First-principles data

V3S [I-42m] was studied in r2SCAN, where its spread of the superconducting gap over the Fermi surface in r2SCAN, with any correction for spin-orbit coupling equals 20 %, its London penetration depth without defects in r2SCAN, with any correction for spin-orbit coupling equals 129 nm, its coherence length without defects equals 28 nm, its product of λ and the phonons' mean square energy in r2SCAN, with any correction for spin-orbit coupling equals 475 meV² and its logarithmic mean energy of the phonons that couple in r2SCAN, with any correction for spin-orbit coupling equals 23.8 meV. Al7 Li1 [P4/mmm, tetragonal] was studied in r2SCAN, where its spread of the superconducting gap over the Fermi surface in r2SCAN, with any correction for spin-orbit coupling equals 34 %, its coherence length without defects in r2SCAN, with any correction for spin-orbit coupling equals 950 nm, its product of λ and the phonons' mean square energy in r2SCAN, with any correction for spin-orbit coupling equals 403 meV² and its logarithmic mean energy of the phonons that couple equals 26.1 meV. Within r2SCAN, NbO (niobium monoxide) [Pm-3m, cubic] is found to have a spread of the superconducting gap over the Fermi surface in r2SCAN, with any correction for spin-orbit coupling of 103 %, a London penetration depth without defects in r2SCAN, with any correction for spin-orbit coupling of 45 nm, a coherence length without defects in r2SCAN, with any correction for spin-orbit coupling of 242 nm, a product of λ and the phonons' mean square energy in r2SCAN, with any correction for spin-orbit coupling of 476 meV² and a logarithmic mean energy of the phonons that couple in r2SCAN, with any correction for spin-orbit coupling of 24.8 meV. Within r2SCAN, B1 N3 Zr4 [Pm-3m, cubic] is found to have a spread of the superconducting gap over the Fermi surface in r2SCAN, with any correction for spin-orbit coupling of 62 %, a London penetration depth without defects in r2SCAN, with any correction for spin-orbit coupling of 47 nm, a coherence length without defects in r2SCAN, with any correction for spin-orbit coupling of 111 nm, a product of λ and the phonons' mean square energy in r2SCAN, with any correction for spin-orbit coupling of 1065 meV² and a logarithmic mean energy of the phonons that couple in r2SCAN, with any correction for spin-orbit coupling of 31.1 meV.